With r2SCAN+rVV10, we obtain for NbS₄ in P-1 a ΔE_f of -0.7 eV/atom. Calculations on Mn₂FeCo in P4mm with r2SCAN yield a cell volume per atom of 12 A^3/atom. Calculations on calcite-type AlBO₃ in R-3c with derived from diffusion Monte Carlo on cohesion (with LDA's fixed nodes) and from the RPA on formation and cohesion (on r2SCAN's orbitals) yield an amount by which the random phase approximation underestimates the cohesive energy of 0.34 eV/atom. With r2SCAN, we obtain for NaTiHg in P4/nmm a cell volume per atom of 24 A^3/atom.